First-principles data

HISS run on monoclinic hafnium(IV) oxide (#14), H_i-v_Hf complex, total magnetic moment 0 μB for q = +1 and 1 μB for q = 0, metastable configuration at q = 0 (remark: a lower electronic state was found; one vibration describes it poorly; such values missed their lab check) finished: electron–phonon coupling strength (Huang–Rhys factor) in charge state +1, from the geometry of charge state 0 = 39, ħΩ (charge +1, +1/0 configuration coordinate) = 70 meV, electron–phonon coupling strength (Huang–Rhys factor) in charge state 0, from the geometry of charge state +1 = 140, ħΩ (charge 0, +1/0 configuration coordinate) = 30 meV